DFT results

Crystal  Case  Theory  Remark  Result
a-HfO2 with a surface OH coverage of 6.7 per nm²  reaction Hf(NEtMe)4 → HfC12H32N4(H)* (in which the surface's O-H bond parts, with what it took from the surface in brackets; Hf(NEtMe)4 = tetrakis(ethylmethylamido)hafnium), slab cell with a surface area of 1.19 nm²  ωB97M-V//r²SCAN+rVV10  r2SCAN+rVV10 missed its lab check on barriers; crowded by its periodic images; includes a rearrangement of the surface; one patch of a glass that a learned potential made  ΔE‡ (from the adsorbed state) 0.71 eV
O-terminated TiN(111) with 1 ML O on the sites of the next N layer and H on 1/3 of the O atoms  reaction O-H* + Hf(MeCp)2Me(OMe) → O-Hf(MeCp)2(OMe)* + CH4 (Hf(MeCp)2Me(OMe) = methoxo(methyl)bis(methylcyclopentadienyl)hafnium), slab cell with a surface area of 1.62 nm²  r²SCAN+rVV10  this method missed its lab check on barriers; a lower path may exist  ΔE‡ (from the adsorbed state) 1.03 eV; apparent barrier (transition state vs. separated reactants) -0.27 eV
amorphous Al2O3 at 7.2 OH·nm⁻² bearing the O-Co(C5H5)* species left when Cp2Co reacts with O-H* and gives off C5H6  reaction Co(C5H5)* + H2 → CoH(C5H5)* + H* (with that H on an atom that held the fragment), slab cell with a surface area of 1.11 nm²  r²SCAN+rVV10  not checked against measurements; includes a rearrangement of the surface; one patch of a glass that a learned potential made; the precursor's own reaction is doubtful; the reference surface isn't in its lowest form; the slab has a lower form  ΔE‡ (from the adsorbed state) 0.37 eV
clean Ru(0001) surface  reaction C11H19O2* + H2O → Hthd + OH* at a full inhibitor layer of 2,2,6,6-tetramethyl-3,5-heptanedione (enol) (bound by Hthd → C11H19O2* + ½ H2; 1.9 per nm²), slab cell with a surface area of 1.57 nm²  r²SCAN+rVV10  this method missed its lab check on layers' densities and losses; the reference surface relaxed to a lower form  ΔE‡ (from the adsorbed state) 0.54 eV; apparent barrier (transition state vs. separated reactants) -0.84 eV; reaction energy with the products still adsorbed, referenced to the separated reactants -0.90 eV; E(separated products) − E(separated reactants) 0.75 eV; desorption energy E_des of the gas-phase product 1.65 eV
amorphous Ta2O5 (4.7 OH nm⁻²) after the ligand exchange O-H* + RuCp2 → O-Ru(C5H5)* + CpH  reaction Ru(C5H5)* + H2 → RuH(C5H5)* + H* (with that H on an atom that held the fragment), slab cell with a surface area of 1.27 nm²  HSE06-D3(BJ)//r²SCAN+rVV10  not checked against measurements; a bond of the adsorbed molecule is much longer than in the gas; one patch of a glass that a learned potential made; the adsorbed and transition states count from slightly different forms of the surface; the slab has a lower form  ΔE‡ (from the adsorbed state) 1.24 eV
OH-terminated wz-CoO(0001), 5.7 bridge-bonded OH per nm², a model for cobalt's native oxide  reaction MoCl5 → MoCl4* + Cl* at a full inhibitor layer of 3-hexyne (bound by hexyne + H* → C6H11*; 2.8 per nm²), slab cell with a surface area of 1.40 nm²  optB88-vdW//r²SCAN+rVV10  not checked against measurements; from a constrained structure, not a true saddle; its electronic state is in doubt; the adsorbed precursor is ionized, so this holds only at about one per cell; this method nearly closes the oxide's gap  ΔE‡ (from the adsorbed state) 1.54 eV
amorphous SiO2 with 4.1 OH per nm², carrying the product of O-H* + CoCp2 → O-Co(C5H5)* + CpH  reaction Co(C5H5)* + H2 → CoH(C5H5)* + H* (with that H on an atom that held the fragment), 1.45 nm² cell  r²SCAN+rVV10  not checked against measurements; a spin crossing wasn't calculated; an unconfirmed saddle; one patch of a glass that a learned potential made; the precursor's own reaction is doubtful; the slab has a lower form  ΔE‡ (from the adsorbed state) 1.07 eV; apparent barrier (transition state vs. separated reactants) 0.56 eV
Si(100)-(2×1) with one Si–NH2 and one Si–H per dimer and all Si–NH2 sites along the same edge of the row  reaction N-H* + Hf(NEtMe)4 → N-Hf(NEtMe)3* + HNEtMe (Hf(NEtMe)4 = tetrakis(ethylmethylamido)hafnium), slab cell with a surface area of 1.18 nm²  rev-vdW-DF2//r²SCAN+rVV10  r2SCAN+rVV10 missed its lab check on barriers; crowded by its periodic images  ΔE‡ (from the adsorbed state) 0.32 eV; apparent barrier (transition state vs. separated reactants) -0.53 eV
amorphous WO3 with 4.1 OH per nm² (a model of tungsten's native oxide), carrying the product of O-H* + Ru(C6H6)(chd) → O-Ru(C6H6)(chd·H)*  reaction Ru(C6H6)(chd·H)* + H2 → RuH(C6H6)* + chd·H2, slab cell with a surface area of 1.46 nm²  ωB97M-V//r²SCAN+rVV10  not checked against measurements; a lower path may exist; one patch of a glass that a learned potential made  ΔE‡ (from the adsorbed state) 0.54 eV; apparent barrier (transition state vs. separated reactants) 0.43 eV
clean Cu(111) surface  reaction [C4H2S]H* + RuO4 → [C4H2S]ORuO2(OH)* at a full inhibitor layer of thiophene (bound by thiophene → C4H3S* + ½ H2; 4.7 per nm²), slab cell with a surface area of 1.48 nm²  optB88-vdW//r²SCAN+rVV10  not checked against measurements; the adsorbed precursor is ionized, so this holds only at about one per cell  ΔE‡ (from the adsorbed state) 0.69 eV
OH-covered Cu2O(100) (5.6 bridging OH per nm²), a model for native Cu oxide  reaction Ru(cymene)(chd) → C16H21Ru* + H* (by C-H scission, and then H2O leaves to the gas, taking the surface's OH with it; Ru(cymene)(chd) = (1,3-cyclohexadiene)(p-cymene)ruthenium), slab cell with a surface area of 1.43 nm²  rev-vdW-DF2//r²SCAN+rVV10  r2SCAN+rVV10 missed its lab check on barriers; a lower path may exist; crowded by its periodic images  ΔE‡ (from the adsorbed state) 1.53 eV
(2×1)-reconstructed Si0.5Ge0.5(100) with each dimer atom capped by one H  reaction Si-H* + Hf(NMe2)4 → Si-NMe2* + HfH(NMe2)3 (Hf(NMe2)4 = tetrakis(dimethylamido)hafnium), slab cell with a surface area of 1.22 nm²  optB88-vdW//r²SCAN+rVV10  r2SCAN+rVV10 missed its lab check on barriers; an approximate top, which may be no true saddle; one random arrangement of the alloy  ΔE‡ (from the adsorbed state) 0.72 eV; apparent barrier (transition state vs. separated reactants) -0.15 eV